Calculations on TiVN<sub>2</sub> (space group P4/mmm) with r²SCAN yield an elastic shear modulus of 197 GPa and a Young's modulus (Y) of 479 GPa.
With HSE, we obtain for PtAsP (space group P2<sub>1</sub>3) a calculated energy gap of 1.12 eV.
Calculations on HgCd<sub>2</sub>Te<sub>3</sub> (space group Cc) with r²SCAN yield an atomic volume of 35.3 A^3/atom.
Calculations on the (111) surface of Ta3Re (space group Fm-3m) with r²SCAN yield a surface energy γ of 3.28 J/m^2.